Computed values

We ran GGA-PBEsol on In₂Sn (Fm3̄m, no. 225) and found that its density is 6.507 g/cc, its average nearest-neighbor distance is 3.068 Å, its lattice constant a is 7.084 Å and its avg. NN distance at the In site (4 neighbors) is 3.068 Å.

When Cu2Sc2S3Se (C2) is calculated with GGA-PBEsol, the density is 3.860 g/cc, the average nearest-neighbor distance is 2.343 Å, the lattice constant a is 12.52 Å, the cell length b is 5.515 Å, the unit-cell parameter c is 5.362 Å and the β (conventional cell) is 114.3 deg.

When YGa₂AlN₄ (Pm, no. 6) is calculated with GGA-PBE, the density is 4.989 g/cc, the average nearest-neighbor distance is 1.959 Å, the lattice constant a is 5.255 Å, the cell length b is 3.337 Å, the unit-cell parameter c is 5.910 Å and the β (conventional cell) is 90.88 deg.

We ran GGA-PBE on TiAg (Pm3̄m, no. 221) and found that its density is 7.323 g/cc, its average nearest-neighbor distance is 2.841 Å, its lattice constant a is 3.281 Å and its avg. NN distance at the Ag site (8 neighbors) is 2.841 Å.